- MoSeTe, sheet, -3% uniaxial strain along a shortest lattice vector: PBE nearest-neighbor distance averaged over all atoms 2.595 Å, out-of-plane distance between the outermost atoms 3.508 Å, shortest Se nearest-neighbour distance 2.540 Å, longest center-to-vertex distance in the Se coordination polyhedron 2.563 Å, transverse in-plane strain ε_trans 0.622 %
- Be3HgS3Se (P3m1): PBE V/N 17.7 Å3/atom
- BaCa2O9Ti3 (Cmmm), under 1.5 GPa: PBE V/N 12.1 Å3/atom
- Sb3V3N8 (Pm): PET-OMAD-S (machine-learned potential) compression modulus 34 GPa